crystal, space group, system, functional, remark, result
orthorhombic iridium monosilicide, Pnma, Ir-Si divacancy, r²SCAN, "not checked against measurements; the perfect crystal would probably distort at 0 K; the crystal distorts easily, so it may depend on the cell; may not be converged with the cell's size", pairing energy (energy cost of separating the pair) for Si vacancy and Ir vacancy 0.61 eV
free-standing 2H-MoS₂ monolayer with Mo replacing one S atom and a neighbouring S atom missing from the same plane, -, -, rev-vdW-DF2, not checked against measurements, pairing energy (energy cost of separating the pair) for neutral defects 0.61 eV
Mo on Se's site beside a vacancy of Se across the layer in free-standing monolayer 2H-MoSe₂, -, -, HSE, not checked against measurements, pairing energy (energy cost of separating the pair) for neutral defects 0.29 eV
cubic ScAl₂, Fd-3m, Sc on Al's site paired with one Al vacancy, GGA-PBEsol, not checked against measurements, pairing energy (energy cost of separating the pair) for Al vacancy and Sc on Al's site 0.46 eV